Cr3Ge (Pm-3n, #223)
functional: DFT (PBE)
electronic DOS in a window of about ±0.2 eV centered on the Fermi energy: 0.772 states/eV per atom
relative energy E_rel (reference: Pm-3m structure): -268.7 meV/atom

TaNb3C2N2 (Pm, #6)
functional: r2SCAN meta-GGA
electronic DOS in a window of about ±0.2 eV centered on the Fermi energy: 0.505 states/eV per atom

KCuMoN2 (P-4m2)
functional: DFT (PBEsol)
remark: doubtful
electronic DOS in a window of about ±0.2 eV centered on the Fermi energy: 0.570 states/eV per atom

ScInNb2S4Se4, sheet, +2% biaxial strain in its plane
functional: DFT (PBE)
remark: doubtful
electronic DOS in a window of about ±0.2 eV centered on the Fermi energy: 0.139 states/eV per atom

Zr2Ti2VN5 (R-3m), -0.8% biaxial strain in the (0001) plane
functional: r2SCAN+rVV10
electronic DOS in a window of about ±0.2 eV centered on the Fermi energy: 0.438 states/eV per atom

ScZrVMn (Pmmm, #47)
functional: DFT (PBE)
remark: not the ground state
electronic DOS in a window of about ±0.2 eV centered on the Fermi energy: 1.270 states/eV per atom
average Fermi velocity: 2.268 10⁵ m/s
spin polarisation near the Fermi level: -52.79 %
maximum local spin moment: 2.709 μB

AgCu2In (F-43m), at 6 GPa
functional: r2SCAN+SOC
electronic DOS in a window of about ±0.2 eV centered on the Fermi energy: 0.248 states/eV per atom
average Fermi velocity: 13.55 10⁵ m/s

Pt6SbP (I4mm)
functional: r2SCAN meta-GGA
electronic DOS in a window of about ±0.2 eV centered on the Fermi energy: 0.343 states/eV per atom